Calculated properties

formula; space group; system; method; result
tetragonal Zn2SiSe4; I-4; -; r²SCAN+rVV10; formation enthalpy -0.67 eV per atom
Mn2Pd3; I4/mmm; (110) surface; DFT-r2SCAN; work function 4.41 eV